First-principles data

BN (P63/mmc), layered hexagonal structure, in tension along [2-1-10], other stresses relaxed; r2SCAN+rVV10 (remark: past the first instability in r2SCAN+rVV10); smallest Christoffel matrix eigenvalue ρv² over all directions at 25% tensile strain -80.6 GPa; smallest Christoffel matrix eigenvalue ρv² over all directions at 27.5% tensile strain -635.2 GPa
CoSi2 (No. 225), fluorite, sheared on the (111) plane in the [11-2] direction, all other stresses relaxed to zero; r2SCAN (remark: past the first instability in r2SCAN); minimum eigenvalue of the acoustic tensor at 21% shear strain -4.4 GPa; minimum eigenvalue of the acoustic tensor at 24.5% shear strain -0.8 GPa; minimum eigenvalue of the acoustic tensor at 28% shear strain -3.4 GPa
TiSi2 (Fddd), C54 structure, axes b < a < c, in hydrostatic tension; r2SCAN (remark: past the first instability in r2SCAN); ρv² of the softest acoustic branch in the long-wave limit (mean linear strain ε = 9%) -26.3 GPa
ZrC (No. 225), tensile loading in the [111] direction, uniaxial stress state; r2SCAN (remark: past the first instability in r2SCAN); smallest Christoffel matrix eigenvalue ρv² over all directions at 17.5% tensile strain 31.5 GPa; smallest Christoffel matrix eigenvalue ρv² over all directions at 20% tensile strain 10.9 GPa; smallest Christoffel matrix eigenvalue ρv² over all directions at 30% tensile strain -66.8 GPa
Al3Sc (No. 221), L1₂ structure, shear on (001) along [110], all other stresses relaxed; r2SCAN; minimum eigenvalue of the acoustic tensor at 14% shear strain 27.7 GPa; minimum eigenvalue of the acoustic tensor at 21% shear strain 9.7 GPa